DFT results

BaRhIn5 in P4/mmm by r²SCAN => volume 25.9 Å3/atom